* AgGe₂AsSe₆ (C2/c): r²SCAN+rVV10 arsenic electric field gradient (Vzz) -9.86 ×10²¹ V/m², As-site field-gradient asymmetry parameter 0.20, magnitude of CQ(As) 74.2 MHz, highest-frequency As NQR line 37.3 MHz
* BaAgZn (P-6m2): r²SCAN zinc electric field gradient (Vzz) 5.63 ×10²¹ V/m², Zn-site field-gradient asymmetry parameter 0.00, magnitude of CQ(Zn) 16.6 MHz, highest-frequency Zn NQR line 4.99 MHz
* zirconium monosulfide (P4/nmm): r²SCAN zirconium electric field gradient (Vzz) 3.66 ×10²¹ V/m², Zr-site field-gradient asymmetry parameter 0.00, magnitude of CQ(Zr) 15.6 MHz, highest-frequency Zr NQR line 4.67 MHz, sulfur electric field gradient (Vzz) 1.79 ×10²¹ V/m², S-site field-gradient asymmetry parameter 0.00
* BaMg₂Ag (Cmcm): r²SCAN barium electric field gradient (Vzz) 4.84 ×10²¹ V/m², Ba-site field-gradient asymmetry parameter 0.07, magnitude of CQ(Ba) 27.6 MHz, highest-frequency Ba NQR line 13.8 MHz, magnesium electric field gradient (Vzz) 0.94 ×10²¹ V/m², Mg-site field-gradient asymmetry parameter 0.71
* MgGaAlO₄ (P4₁22): r²SCAN magnesium electric field gradient (Vzz) -0.30 ×10²¹ V/m², Mg-site field-gradient asymmetry parameter 0.41, magnitude of CQ(Mg) 1.42 MHz, highest-frequency Mg NQR line 0.414 MHz, gallium electric field gradient (Vzz) -2.08 ×10²¹ V/m², Ga-site field-gradient asymmetry parameter 0.94
* Sr₅Si₂N₆ (C2/c): r²SCAN silicon electric field gradient (Vzz) 3.09 ×10²¹ V/m², Si-site field-gradient asymmetry parameter 0.69
* Y[B(OH)₄](SO₄)·2H₂O (P-1): r²SCAN+rVV10 yttrium electric field gradient (Vzz) -6.69 ×10²¹ V/m², Y-site field-gradient asymmetry parameter 0.26, boron electric field gradient (Vzz) 0.21 ×10²¹ V/m², B-site field-gradient asymmetry parameter 0.11, magnitude of CQ(B) 0.204 MHz, highest-frequency B NQR line 0.102 MHz
* Sc5Ir6Ga (Immm): r²SCAN gallium electric field gradient (Vzz) -0.53 ×10²¹ V/m², Ga-site field-gradient asymmetry parameter 0.41, magnitude of CQ(Ga) 2.20 MHz, highest-frequency Ga NQR line 1.13 MHz